Cr1 Ni5 [P4/mmm]; optB86b-vdW; net magnetic moment: 0.31 μB per atom
Cs1 K2 O4 Os1 [I-4m2]; r2SCAN+rVV10; net magnetic moment: 0.12 μB per atom
Sm3SbO3 [C2/m]; DFT-PBEsol; net magnetic moment: 2.24 μB per atom
Al2 O7 V2 [C2/c]; DFT-PBEsol; net magnetic moment: 0.18 μB per atom
Co2 Ni1 Ta1, thin (100)-oriented layer, about 9 Å thick; DFT-HSE06; net magnetic moment: 0.79 μB per atom
Co5 Ir1 Sc6 [Cmmm], (010) surface, 13.1 Å film; DFT-PBEsol; net magnetic moment: 0.00 μB per atom
FePtNi, (100) film, about 8 Å thick (on the ordered crystal's own axes), with Co for the outermost Fe; DFT-PBEsol; net magnetic moment: 1.15 μB per atom
Fe2 Pd5 Pt2 [C2/m], (010) surface, 7.6 Å film; HISS (remark: doubtful: the cells may be in different spin or electronic states, so their differences needn't come from the stated change); net magnetic moment: 1.02 μB per atom